| crystal | space group | system | theory | surface energy [J m⁻²] |
|---|---|---|---|---|
| Hf₅Sc(101̄0) slab | P6̄2m, no. 189 | 9.5 Å thick film | DFT-PBEsol | 2.15 |
| CdInAlO4 | R3m | (11-20) surface, 6.6 Å film | DFT-PBEsol | 0.92 |